Computed values

Compound & Symmetry & Case & Theory & Remark & Result \\
\hline
tetragonal Ca5AuZn4 & P4/mmm, #123 & neutral calcium vacancy (VCa) (site 2 of 3), 40-atom cell & r²SCAN & - & mean outward NN displacement Δr around the defect -0.810 Å; maximum host-atom displacement 0.813 Å \\
rhombohedral Bi2Sb2Te3 & R-3m, #166 & neutral antimony vacancy (VSb), 28-atom cell & r²SCAN & - & mean outward NN displacement Δr around the defect 0.033 Å; maximum host-atom displacement 0.292 Å \\
monoclinic CdGa5Al5O16 & Cm, #8 & neutral oxygen vacancy (VO) (site 1 of 12), 27-atom cell & HSE & - & mean outward NN displacement Δr around the defect -0.128 Å; maximum host-atom displacement 0.508 Å \\
La3YSb4 & Cmmm & neutral Sb vacancy (next to 5 La and 1 Y), 32-atom cell & r²SCAN & - & mean outward NN displacement Δr around the defect 0.051 Å; maximum host-atom displacement 0.146 Å \\
trigonal MnCoGe & P31m, #157 & neutral germanium vacancy (VGe) (next to 6 Co and 3 Mn), 27-atom cell & GGA-PBEsol & - & mean outward NN displacement Δr around the defect -0.231 Å; maximum host-atom displacement 0.369 Å \\
monoclinic Ba3Zn4Ga2 & C2/m, #12 & neutral zinc vacancy (VZn) (next to 2 Ga and 1 Zn), 27-atom cell & r²SCAN & - & mean outward NN displacement Δr around the defect 0.326 Å; maximum host-atom displacement 0.437 Å \\
trigonal HfZr3STe7 & P3m1, #156 & neutral zirconium vacancy (VZr) (site 2 of 3), 48-atom cell & rVV10 & - & mean outward NN displacement Δr around the defect -0.060 Å; maximum host-atom displacement 0.111 Å \\
orthorhombic RuNiAl12 & Amm2, #38 & neutral ruthenium on the aluminum site (RuAl) (next to 10 Al and 1 Ru), 42-atom cell & r²SCAN & - & mean outward NN displacement Δr around the defect -0.100 Å; maximum host-atom displacement 0.531 Å \\
orthorhombic BaCdS2 & Pnma, #62 & neutral sulfur vacancy (VS) (6-fold site), 32-atom cell & GGA-PBEsol & doubtful: a label or description may not fit the structure that was computed & mean outward NN displacement Δr around the defect -0.135 Å \\
rhombohedral Sr3Bi2Se6 & R-3m, #166 & neutral selenium vacancy (VSe) (next to 6 Sr), 33-atom cell & r2SCAN+D3(BJ) & - & mean outward NN displacement Δr around the defect -0.003 Å; maximum host-atom displacement 0.034 Å \\
tetragonal Cu2MoTe4 & I-4, #82 & neutral copper vacancy (VCu), 35-atom cell & r2SCAN+rVV10 & - & mean outward NN displacement Δr around the defect -0.054 Å; maximum host-atom displacement 0.107 Å \\
V4Cr3Ru & Pmmm & neutral V vacancy (next to 4 Cr and 4 Ru), 32-atom cell & r²SCAN & - & mean outward NN displacement Δr around the defect -0.007 Å; maximum host-atom displacement 0.034 Å \\
tetragonal TiAlN & I-4m2, #119 & neutral titanium on the aluminum site (TiAl), 30-atom cell & r²SCAN & - & mean outward NN displacement Δr around the defect 0.074 Å; maximum host-atom displacement 0.161 Å \\
triclinic MgPb5S2Se4 & P-1, #2 & neutral lead vacancy (VPb) (next to 6 Se), 36-atom cell & GGA-PBEsol & - & mean outward NN displacement Δr around the defect 0.115 Å; maximum host-atom displacement 0.184 Å \\
hexagonal LaCo & P63/mmc, #194 & neutral cobalt on the lanthanum site (CoLa), 32-atom cell & GGA-PBEsol & doubtful: the result may have an error that comes from the set-up or the analysis & mean outward NN displacement Δr around the defect -0.188 Å \\
hexagonal Nb4InGaB2 & P-6m2, #187 & neutral boron vacancy (VB), 32-atom cell & r²SCAN & - & mean outward NN displacement Δr around the defect -0.002 Å; maximum host-atom displacement 0.033 Å \\
Nb2Ru & P-3m1 & neutral Nb vacancy (next to 2 Nb and 6 Ru), 54-atom cell & r²SCAN & - & mean outward NN displacement Δr around the defect 0.015 Å; maximum host-atom displacement 0.089 Å \\
rhombohedral In4GaAl2As7 & R3m, #160 & neutral gallium on the indium site (GaIn) (site 4 of 4), 42-atom cell & r²SCAN & - & mean outward NN displacement Δr around the defect -0.142 Å; maximum host-atom displacement 0.169 Å \\
tetragonal BaAg2Al2 & P4/nmm, #129 & neutral silver vacancy (VAg) (4-fold site), 30-atom cell & r²SCAN & - & mean outward NN displacement Δr around the defect -0.645 Å; maximum host-atom displacement 2.254 Å \\
triclinic In4Al3P6As & P1, #1 & neutral arsenic on the phosphorus site (AsP) (site 3 of 6), 28-atom cell & r²SCAN & - & mean outward NN displacement Δr around the defect 0.060 Å; maximum host-atom displacement 0.069 Å \\
SnGe5 & Cm & neutral Sn vacancy (site 2 of 2), 36-atom cell & r²SCAN & - & mean outward NN displacement Δr around the defect -0.425 Å; maximum host-atom displacement 0.605 Å \\
cubic uranium trialuminide & Pm-3m, #221 & neutral aluminum vacancy (VAl), 32-atom cell & GGA-PBEsol & - & mean outward NN displacement Δr around the defect 0.003 Å; maximum host-atom displacement 0.050 Å \\
half-Heusler NiMnSb & F-43m & neutral Sb vacancy, 24-atom cell & r²SCAN & - & mean outward NN displacement Δr around the defect 0.063 Å; maximum host-atom displacement 0.063 Å \\
tetragonal TiIr4Zn2Ga & P4/mmm, #123 & neutral gallium vacancy (VGa), 32-atom cell & r²SCAN & - & mean outward NN displacement Δr around the defect 0.001 Å; maximum host-atom displacement 0.068 Å \\
monoclinic AuAg6In2 & C2/m, #12 & neutral silver on the indium site (AgIn), 36-atom cell & r²SCAN & - & mean outward NN displacement Δr around the defect -0.025 Å; maximum host-atom displacement 0.056 Å \\
rhombohedral Ba3SeO6 & R-3, #148 & neutral barium vacancy (VBa) (9-fold site), 30-atom cell & r²SCAN & - & mean outward NN displacement Δr around the defect 0.061 Å; maximum host-atom displacement 0.214 Å \\
SnSiGe2 & Cm & neutral Ge-on-Si antisite (site 2 of 4), 32-atom cell & HSE & - & mean outward NN displacement Δr around the defect 0.040 Å; maximum host-atom displacement 0.054 Å \\
Na2CaSnBr6 & R3 & neutral Na vacancy (site 1 of 2), 30-atom cell & r²SCAN & - & mean outward NN displacement Δr around the defect 0.071 Å; maximum host-atom displacement 0.255 Å \\
cubic Fr2AgSbCl6 & Fm-3m, #225 & neutral chlorine vacancy (VCl), 30-atom cell & r²SCAN & - & mean outward NN displacement Δr around the defect -0.099 Å; maximum host-atom displacement 0.373 Å \\
orthorhombic Hg3ZnS2Se2 & Pmm2, #25 & neutral zinc vacancy (VZn), 32-atom cell & r²SCAN & - & mean outward NN displacement Δr around the defect -0.056 Å; maximum host-atom displacement 0.235 Å \\
monoclinic Pd3Ni3Ag2Sn4 & P2/m, #10 & neutral palladium vacancy (VPd) (11-fold site), 24-atom cell & r²SCAN & - & mean outward NN displacement Δr around the defect -0.062 Å; maximum host-atom displacement 0.167 Å \\
monoclinic TaWMo2S8 & Pm, #6 & neutral sulfur vacancy (VS) (site 4 of 8), 24-atom cell & r2SCAN+D3(BJ) & - & mean outward NN displacement Δr around the defect -0.026 Å; maximum host-atom displacement 0.038 Å \\